{"compound": "amorphous InGaO_x (In/Ga = 1/1)", "system": "O atom (bonded to 2 In and 2 Ga; 2.73 Å from the defect) at an O vacancy holding one H (charge +1; as H on metal; the missing O was bonded to 1 In and 2 Ga; nearest metals Ga at 1.8 Å, Ga at 2.2 Å, In at 2.5 Å, Ga at 2.8 Å and In at 3.6 Å)", "method": "LAK on r2SCAN geometries", "remark": "such values missed their lab check; a learned potential made the glass", "¹⁷O quadrupole coupling constant (C_Q) [MHz]": -2.89}
{"compound": "β-Si3N4(0001) with 6.0 OH and 6.0 NH per nm², carrying the product of Ru(dmbd)(CO)3 → Ru(dmbd)(CO)2* + CO", "system": "reaction Ru(dmbd)(CO)2* + H2 → RuH(CO)2(dmbd·H)*, slab cell with a surface area of 1.50 nm²", "method": "optB88-vdW//r2SCAN+rVV10", "remark": "not checked against measurements; the slab has a lower form", "E(adsorbed products) − E(separated reactants), with the surface annealed [eV]": -0.52}
{"compound": "the reaction CHCN* → CH* + CN* on Si-terminated NiSi2(111)", "method": "harmonic transition-state theory on r2SCAN+rVV10//rev-vdW-DF2", "remark": "the same calculation in rev-vdW-DF2 missed its lab check on barriers", "log10(k1/s⁻¹), forward step, T = 200 °C": -7.7, "log10(k1/s⁻¹), forward step, T = 300 °C": -4.1, "log10(k1/s⁻¹), forward step, T = 400 °C": -1.6, "log10(k_rev/s⁻¹) at 300 °C, per site at unit coverages": 3.6}
{"compound": "the gas-phase reaction Ru(C6H6) + Si(OH)3(Si(OH)3) → Ru(Si(OH)3)2(C6H6)", "system": "second reactant: a molecular model of an oxygen vacancy, which is an Si-Si bond; surface modeled: silica", "method": "ωB97X-D3(BJ) (ωB97X-V for some structures)", "remark": "the new group bends back onto the metal, which a surface may not allow", "molar reaction entropy ΔrS at T = 298 K and p = 1 bar [J/(mol K)]": -214.1, "ΔZPE_rxn [kJ/mol]": 15.5}